Simulation summary

the gas-phase dissociative electron attachment e⁻ + IrCp(PH3) → IrCp⁻ + PH3 was studied in CCSD(T)//ωB97X-D3(BJ) (remark: not checked against measurements), where its thermochemical threshold energy at 0 K equals 1.15 eV.
the reaction ScCp3* → ScCp2* + (Cp)* on Al/Sc-terminated Al3Sc(111) precovered with 10.3 Sc per nm² (2.03 nm² cell) was studied in r2SCAN+rVV10//rev-vdW-DF2 (remark: the same calculation in rev-vdW-DF2 missed its lab check on clean surfaces' barriers; may include the slab's own magnetism; an adsorbed state may be short-lived; it may split as it lands; the program warned about an electronic state; only an estimate, as no saddle converged), where its activation barrier from the adsorbed reactant equals 0.51 eV.
Within RPBE//rev-vdW-DF2, the bond-breaking step CH3OH* → CH2OH* + hydrogen adatom on ruthenium (0001) with a preadsorbed CO density of 9.8 nm⁻² (1.02 nm² cell) (remark: not checked against measurements) is found to have a reaction energy (each species adsorbed separately) of 0.55 eV.
As interstitial at the perfect screw (0°) dislocation in Si in Fd-3m, no. 227 (Burgers vector 1/2⟨110⟩, line along ⟨110⟩, core structure: glide set, reconstructed with a double period, one defect per 15.4 Å of line) was studied in r²SCAN (remark: this method missed its lab check), where its binding energy to the dislocation (positive if they attract, Fermi level 0.21 eV above the valence band) equals 3.28 eV and its binding energy to the dislocation (positive if they attract, Fermi level 0.57 eV above the valence band) equals 3.58 eV.
The ligand transfer F* + TiCl4 → Cl* + TiFCl3, which hands Cl to a top Ga atom (originally bonded to 3 F and 2 O; already with 2 Cl in place of as many F) on fluorinated β-Ga2O3(010), with 11.6 F per nm² (1.37 nm² cell) was studied in r2SCAN+rVV10 (remark: not checked against measurements; the ligand ends on another atom; the surface is metastable, as it has a lower form), where its reaction energy (from the most strongly bound state found to the separated products) equals 1.38 eV.
the reactant complex of the gas-phase protolysis Ru(acac)2(CO)2 + CH3CH(CH3)OH → Ru(CH3CH(CH3)O)(acac)(CO)2 + Hacac (singlet; Hacac: acetylacetone (enol), acac: acetylacetonate) was studied in PBE0-D3(BJ)//ωB97X-D3(BJ) (remark: not checked against measurements), where its enthalpy at 298 K relative to the separated reactants equals -32.4 kJ/mol.
Within r²SCAN, O solute atom at a CSL interface of Cu(111) and Mo(110) (one solute atom per 1.11 nm², matched at 10:8 surface cells, rotated by 5.3°, Mo strained by 0.3% and -1.7%) (remark: not checked against measurements; an idealized interface, with no sites tried inside the Mo; the conductor would break within itself first) is found to have a free-surface segregation energy from an interstitial site in bulk Cu (negative if bound) (solute on the Cu fracture surface) of -1.89 eV.
Within HSE06-D3(BJ)//r2SCAN+rVV10, the reaction Zr(CF3COO)3* + F* → Zr vacancy + ZrF(CF3COO)3(g) at a top Zr atom (originally bonded to 6 F; already out on the surface, 6.4 Å from its lattice site) on fluorinated (-111) facet of m-ZrO2 carrying 18.0 F per square nanometre (in a rebuilt form of the surface, 1.33 nm² cell) (remark: not checked against measurements; includes a rearrangement of the surface; the surface has many rebuilt forms, and lower ones may exist; the surface is metastable, as it has a lower form) is found to have a desorption energy of the etch product of 4.13 eV.
An O atom (bonded to 3 Ga at 1.80 to 2.01 Å) (the lower in coupling of 2 such) in a-Ga-Zn-O (cation ratio Ga:Zn = 5:1) (defect-free, quenched sample 6) was studied in LAK on r2SCAN geometries (remark: such values missed their lab check; a learned potential made the glass), where its quadrupole coupling C_Q of ¹⁷O equals 4.04 MHz.
Within r2SCAN+rVV10, the etch step F2(g) → F (on a further Ge) + F (on a further H), with the surface's Ge-Ge and Ge-H parted, which frees HF, with the surface's Ge-Ge formed (the first reaction of F2 near the Ge-Ge back bond of (*Ge)(*GeH)GeF2; once the site has reacted with 1 HF) on H-terminated Ge(110) (one H per surface Ge atom) (1.36 nm² cell) (remark: this method missed its lab check on barriers; another bond may react more easily; the saddle may be that of another motion) is found to have an activation barrier (from the adsorbed state) of 0.02 eV, a transition-state energy (relative to the separated reactants) of -0.12 eV, a reverse barrier of 5.40 eV and an overall barrier (largest rise from any state to a later one) of 0.02 eV.
near-surface F diffusion into the Al-terminated NiAl(100) slab (1.5 F atoms/nm², from its most stable site on the surface to that up to 2.15 Å deep) was studied in rev-vdW-DF2 (remark: not checked against measurements), where its overall barrier (without zero-point energy) equals 4.44 eV, its zero-point correction to the barrier equals -0.01 eV and its rate prefactor (300 °C) equals 6.1e+11 s⁻¹.
Within r2SCAN+rVV10, HfS2 in P-3m1, no. 164 (1T polytype, in shear on (0001) along [-1100], other stresses relaxed) (remark: the indices depend on the axes' setting, which may be turned 180° about c from the usual one) is found to have a gap between the layers (at 14% shear strain) of 3.230 Å and a gap between the layers (at 17.5% shear strain) of 3.322 Å.
Within r²SCAN, BeTe in F-43m, no. 216 (in tension along [100], other stresses relaxed) is found to have a lowest phonon frequency (over a small supercell's wavevectors without the translations, negative if imaginary, at 25% tensile strain) of 1.74 THz and a lowest phonon frequency (over a small supercell's wavevectors without the translations, negative if imaginary, at 27.5% tensile strain) of 0.75 THz.
gaseous C4F10 (name: decafluorobutane) was studied in binary-encounter-Bethe (BEB) theory on G0W0 levels//ωB97X-D3(BJ) (remark: not checked against measurements), where its total electron-impact ionization cross section at 200 eV equals 15.7 Å², its total electron-impact ionization cross section at 500 eV equals 10.6 Å² and its total electron-impact ionization cross section at 1000 eV equals 6.83 Å².
Within r2SCAN+rVV10, the etch step CH3Cl(g) → CH3 (on 1 As) + Cl (on 1 Ga) (CH3Cl breaking its C-Cl bond) on clean GaAs(110) (1.35 nm² cell) (remark: not checked against measurements) is found to have an adsorption energy before reaction (negative if bound) of -0.52 eV and a reaction energy (from the separated reactants to the product) of -1.51 eV.
Within HSE06, a magnesium–carbon defect pair (Mg(Al)–C(Al)) in alpha-Al2O3 in R-3c, no. 167 (in its lowest form at each charge) (remark: the supercell may bias an open shell's anisotropy; not checked against measurements) is found to have a slope of the formation energy with tensile biaxial strain in the (001) plane (charge +1, Fermi level at the valence band top) of 26 meV/%, a slope of the formation energy with tensile strain under uniaxial stress along [100] (charge +1, Fermi level at the valence band top, minimum over orientations) of -11 meV/% and a slope of the formation energy with tensile strain under uniaxial stress along [100] (charge +1, Fermi level at the valence band top, maximum over orientations) of 29 meV/%.